Calculated properties

SiO₂(101) (α-cristobalite, OSiMe3: 2.4 nm⁻², OH: 2.4 nm⁻²), surface O atom (bonded to H and Si, and to Sn of the adsorbate; 3.3 Å below the adsorbate-free surface's top heavy atom) beside intact adsorbed SnCl4, adsorbate coverage of 0.61 per nm²
functional: PBEsol ΔSCF on r2SCAN+rVV10 geometries
remark: its lab check passed, but had no case like this; one of several forms of this termination
EB(O 1s) (adsorbate-free surface E_vac = 0, calibrated to one experimental line): 538.31 eV
EB(O 1s) − EB(substrate O 1s): 1.08 eV

amorphous HfO2 with 6.7 OH per nm², C atom (in a molecule with no bond to the surface; bonded to H, N and C; one of 2 alike) of intact adsorbed pyrrole, coverage 0.84 per nm²
functional: r2SCAN ΔSCF on r2SCAN+rVV10 geometries
remark: not checked against measurements; one small patch, and a learned potential made the glass
core-level C 1s binding-energy shift (relative to C bonded to H, N and C in gaseous pyrrole): -0.87 eV
initial-state part of the C 1s shift (relative to C bonded to H, N and C in gaseous pyrrole): 0.43 eV
final-state (screening) part of the C 1s shift (relative to C bonded to H, N and C in gaseous pyrrole): -1.30 eV